Calculated properties

| formula | space group | case | theory | result |
|---|---|---|---|---|
| scandium nickel arsenide (Sc2NiAs) | Amm2 | under biaxial strain of -2% in the (001) plane | r2SCAN+rVV10 | N(E) within ~0.2 eV of EF 0.530 states/eV per atom; average band velocity magnitude at EF 3.098 10⁵ m/s |
| Hf4CN3 | P4/mmm | - | r2SCAN meta-GGA | N(E) within ~0.2 eV of EF 0.260 states/eV per atom |
| VCu intermetallic | Cmmm | - | DFT (PBEsol) | N(E) within ~0.2 eV of EF 1.098 states/eV per atom; average band velocity magnitude at EF 2.700 10⁵ m/s |
| NbNi2 intermetallic | Immm | - | MS1 | N(E) within ~0.2 eV of EF 0.696 states/eV per atom; average band velocity magnitude at EF 3.715 10⁵ m/s |